DFT results

cristobalite-type BAsO4 (I-4), under uniaxial strain of +1% in the [110] direction; PET-OMAD-S+D3(BJ) (machine-learned potential); lowest optical phonon at the zone centre (negative if imaginary) 208.6 cm⁻¹
monoclinic TiSiN2O (P21); DFT (PBE); density 2.769 g/cm³; mean distance to the nearest neighbour 1.722 Å; lattice constant a 5.623 Å; lattice constant b 5.069 Å; lattice constant c 5.691 Å; β of the conventional cell 117.5 °
tetragonal CuSnO2 (P4mm); PBE+D3(BJ); volume 15.1 Å³/atom
L12-ordered CoNi3; MEAM (force field); volume 11.0 Å³/atom